Q: What does PBE0-D3(BJ)/SMD//B3LYP-D4 give for the Si(CH3)2-O Si-O bond of the ring Si(CH3)2O(SiH2O)2 (a low-k organosilicate cluster model) cleaved by H3PO4 in water (3 added explicit waters, c(etchant) = 1 mol/L, associative path instead of the lowest path located) (remark: this method missed its lab check)?
A: The maximum Gibbs energy rise from the reactants or any minimum to a later transition state at 25 °C is 105.2 kJ/mol.